Calculated properties

At the r²SCAN level, Ta6WFe [I4/mmm] shows a compression modulus of 210 GPa.
At the r2SCAN+U+rVV10 level, NaCa2MnBr8 [P2/m] shows an effective electron mass in the b direction of 13 m_0 and a m_n* at 2° to the bc-plane normal of 33 m_0.
At the r²SCAN level, SrCuSi [P-6m2] shows a C_abs/V of a small sphere in water (400–700 nm) of 39 μm²/μm³ and a C_abs/V of a small sphere in water (700–1350 nm) of 2.9 μm²/μm³.
According to r²SCAN, Ti10CoSb5 [I422] has a formation enthalpy of -0.5 eV atom⁻¹.
According to r2SCAN+U shifted to the HSE06 gap, Sr3NiGe2O8 [P-3m1] has a photon energy hν at the 1 per micron onset of direct absorption of 5.36 eV, a computed absorption onset energy minus bandgap of 0.11 eV, a photon energy hν at the 10 per micron onset of direct absorption of 5.66 eV, an α_dir(589 nm) of 0.00 per μm and a theoretical maximum power conversion efficiency of a 0.5 μm thick solar cell from direct absorption of 0.0 %.
At the r2SCAN+U level, Ba2CeNpO6 [Fm-3m] shows a barium electric field gradient (V_zz) of 0.00 ×10²¹ V/m², a cerium electric field gradient (V_zz) of 0.00 ×10²¹ V/m², a neptunium electric field gradient (V_zz) of 0.00 ×10²¹ V/m², an oxygen electric field gradient (V_zz) of -2.07 ×10²¹ V/m², an electric field gradient asymmetry η at the oxygen nucleus of 0.00 and a magnitude of the O quadrupole coupling constant of 1.28 MHz.
At the HSE level, C6H5IO [P212121] shows a computed bandgap energy of 4.5 eV.
At the HSE level, SrAc2HfO6 [R3] shows a computed lowest direct bandgap of 5.51 eV, a computed E_g (with SOC) of 5.17 eV and a computed E_g^dir (with SOC) of 5.48 eV.
According to r²SCAN, BaAuAl2Si [I4mm] has an average interband ε₂ between 800 and 2500 nm of 28.
At the r²SCAN level, Ti6Sn2N [Fm-3m] shows a compression modulus of 138 GPa.
At the r2SCAN+rVV10 level, CsLi2PuBr6 [R3] shows an energy separation to the next valence band of the same spin of 0.09 eV and a depth of the opposite-spin valence-band top below the VBM of 1.37 eV.
At the r²SCAN level, TiW3N4 [Pm-3m] shows a DOS at E_F of 0.58 per eV per atom.